Within GGA-PBEsol, Pd2NiPtLa4 [Pmm2, orthorhombic] is found to have a longitudinal speed of sound in a polycrystal of 3.429 km/s, a transverse speed of sound in a polycrystal of 1.535 km/s and an elastic Debye temperature of 179.2 K.
The (11-20) face of CoO (cobaltous oxide) [P63mc, hexagonal] (slab thickness = 8.6 Å) was studied in r²SCAN (remark: not the ground state), where its largest spin moment on one atom equals 2.624 μB.